| formula | case | theory | remark | vacuum level (VL) shift due to the adsorbate, referenced to the adsorbate-free surface [eV] |
|---|---|---|---|---|
| hydroxylated bixbyite Y2O3(111), with 3.1 bridging OH per nm² | adsorbed product of the step O-H* + InMe3 → O-InMe2* + CH4, coverage 0.52 per nm² | r2SCAN on r2SCAN+rVV10 geometries | the product may have lower forms | 0.31 |
| aminated monoclinic HfO2(001), with 3.8 bridging NH2 and 3.8 bridging OH per nm² | intact adsorbed N2H4, coverage 0.95 per nm² | r2SCAN on r2SCAN+rVV10 geometries | the surface is metastable, as it has a lower form | -0.59 |
| bare 4H-SiC(11-20) | reacted InMe3 (split into CH3In (on C and Si), CH3 (on Si) and CH3 (on C)), surface coverage 0.93 nm⁻² | r2SCAN on r2SCAN+rVV10 geometries | other products may be lower | -0.62 |
| Si(100)-(2×1) with one OH and one H coadsorbed on each dimer in a non-alternating arrangement along the row | intact adsorbed N2H4, surface coverage 0.85 nm⁻² | r2SCAN on r2SCAN+rVV10 geometries | the surface is metastable, as it has a lower form | -0.57 |
| fluorinated hexagonal (wurtzite) ZnO(10-10) with a surface F density of 11.9 nm⁻² | intact adsorbed HCOOH, surface coverage 0.75 nm⁻² | r2SCAN on r2SCAN+rVV10 geometries | the surface is metastable, as it has a lower form; at best metastable, as a reacted form is lower | -0.48 |
| (101) face of alpha-cristobalite SiO2 with 2.4 O-bound trimethylsilyl groups and 2.4 OH groups per square nanometre | reacted atomic S (turned into CH3S (with CH3 from the slab, on Si)), surface coverage 0.61 nm⁻² | r2SCAN on r2SCAN+rVV10 geometries | one of several forms of this termination; other products may be lower | 0.14 |
| bare, unpassivated (110) GaAs | intact adsorbed iPrOH, surface coverage 0.74 nm⁻² | r2SCAN on r2SCAN+rVV10 geometries | - | -0.68 |
| hydroxylated monoclinic ZrO2 (001) facet with 7.5 μ-OH groups per nm² | adsorbed product of the step O-H* + Ti(OiPr)4 → O-Ti(OiPr)3* + iPrOH, surface coverage 0.93 nm⁻² | r2SCAN on r2SCAN+rVV10 geometries | the product may have lower forms | -0.68 |